Calculated properties

O3-TiNaO₂, hafnium incorporated on the titanium sublattice (HfTi), 14.3% Hf-doped; GGA-PBE; near-Fermi-level density of states (DOS, window half-width ≈ 0.4 eV): 0.434 states/eV per atom
In3Ga2Sb5 (R3m); r2SCAN+rVV10 (remark: doubtful); near-Fermi-level density of states (DOS, window half-width ≈ 0.4 eV): 0.034 states/eV per atom
B20 AlPt (P2₁3), neutral vacant platinum site (VPt), 32 atoms per supercell; GGA-PBEsol; near-Fermi-level density of states (DOS, window half-width ≈ 0.4 eV): 0.245 states/eV per atom
IrWO5 (Amm2); r²SCAN; near-Fermi-level density of states (DOS, window half-width ≈ 0.4 eV): 0.250 states/eV per atom
Ga₅Pd (I4/mcm), indium incorporated on the palladium sublattice (InPd), 1 out of 4; WC (remark: doubtful); near-Fermi-level density of states (DOS, window half-width ≈ 0.4 eV): 0.294 states/eV per atom
A15 AuTa₃, zinc incorporated on the gold sublattice (ZnAu), 25% Zn-doped; GGA-PBEsol; near-Fermi-level density of states (DOS, window half-width ≈ 0.4 eV): 0.847 states/eV per atom
MoWTe₄ (P2₁/m), phosphorus incorporated on the tellurium sublattice (PTe) (site 4 of 4), 3.12% P-doped; optB88-vdW; near-Fermi-level density of states (DOS, window half-width ≈ 0.4 eV): 0.330 states/eV per atom
Li2AgAu5 (C222); GGA-PBE; near-Fermi-level density of states (DOS, window half-width ≈ 0.4 eV): 0.261 states/eV per atom; alloy formation enthalpy from the I4/mmm parent compounds LiAg₃ and LiAu₃: -16.82 meV atom⁻¹
omega-phase titanium, neutral single vacancy (VTi) (14-fold site), 36 atoms per supercell; GGA-PBEsol; near-Fermi-level density of states (DOS, window half-width ≈ 0.4 eV): 1.222 states/eV per atom
TaCrSe₄ (P6̄m2), neutral vacant tantalum site (VTa), 24 atoms per supercell; rev-vdW-DF2 (remark: doubtful); near-Fermi-level density of states (DOS, window half-width ≈ 0.4 eV): 0.386 states/eV per atom
Cu (Fm-3m); GGA-PBEsol; near-Fermi-level density of states (DOS, window half-width ≈ 0.4 eV): 0.319 states/eV per atom
PtLiF₆ (R3̄); LAK; near-Fermi-level density of states (DOS, window half-width ≈ 0.4 eV): 0.596 states/eV per atom
Sn₂SiGe₃ (P3m1), neutral germanium-on-silicon antisite defect (GeSi), 24 atoms per supercell; LDA; near-Fermi-level density of states (DOS, window half-width ≈ 0.4 eV): 0.064 states/eV per atom
AuSb2 (Pa-3); GGA-PBEsol; near-Fermi-level density of states (DOS, window half-width ≈ 0.4 eV): 0.437 states/eV per atom
TiMoS3Se (P3m1), neutral Se vacancy, 24-atom cell; PBE+D3(BJ) (remark: doubtful: the average over energy may be far from the value at the Fermi level itself, and can even change the other way); near-Fermi-level density of states (DOS, window half-width ≈ 0.4 eV): 0.262 states/eV per atom
WNbS₃Te (P3m1), arsenic incorporated on the sulfur sublattice (AsS) (site 2 of 3), 1 out of 12; GGA-PBE (remark: doubtful); near-Fermi-level density of states (DOS, window half-width ≈ 0.4 eV): 0.497 states/eV per atom